crystal; space group; system; theory; remark; result
zincblende Ge0.5Si0.5; -; Ni_i defect; DFT-r2SCAN; -; d_NN(Ni–Si) at q = 0 2.29 Å
FeSi-type RuSi; P213; interstitial Ni; DFT-HSE06; this charge state isn't settled; d_NN(Ni–Si) at q = +1 2.03 Å